DFT results

bulk solid phase of InF₃ (R-3c), etch reaction InF3(s) + CF3COOH(g) → InF2(CF3COO)(g) + HF(g) by rev-vdW-DF2//r2SCAN+rVV10 (remark: only r2SCAN+rVV10 has a lab check's verdict) => overall reaction energy per removed atom 2.47 eV
the reaction cyclo[C(O)CCHCH2CHCCH2CH2]* → CCHCH2CHCCH2CH2CO* on Pt(111) by harmonic transition-state theory on rev-vdW-DF2 (remark: this method missed its lab check on barriers) => 200 °C forward rate constant, log10(k/s⁻¹) 3.3, 300 °C forward rate constant, log10(k/s⁻¹) 5.0, 400 °C forward rate constant, log10(k/s⁻¹) 6.3, log10 kr (s⁻¹) for the reverse reaction at 300 °C -1.8